r2SCAN gives Zn2SnO4 (P4122) with W replacing 6.25% of the Zn atoms, i.e. 1.5×10²¹ W atoms per cm³ (periodic array of neutral dopants, site beside 6 O, at the undoped r2SCAN lattice, site symmetry 2) (remark: not checked against measurements) a mean W nearest-neighbour bond length of 2.119 Å, a shortest W nearest-neighbor distance of 2.096 Å, a longest W nearest-neighbor bond length of 2.141 Å, a W displacement from the substitutional site of 0.07 Å, a mag. moment/dopant of 3 μB and a mean nearest-neighbour distance at the substitution site in the pristine host of 2.123 Å.